First-principles data

Calculations on a free-standing (101) film of 6 cation layers cut from tetragonal (P42/nmc) Hf0.5Zr0.5O2 (indexed on a 3.6 × 3.6 × 5.2 Å cell, Hf and Zr in alternate planes, 1×2 cell, bare, doped with 2 La for Hf and 1 O vacancy per 90 Å² cell, dopants in the middle layers) with one-shot HSE06 on r²SCAN+rVV10 orbitals and geometries (remark: not checked against measurements; the doped film is only metastable) yield a solution energy (taking up hexagonal La2O3 and giving off monoclinic HfO2) of 0.008 eV per La.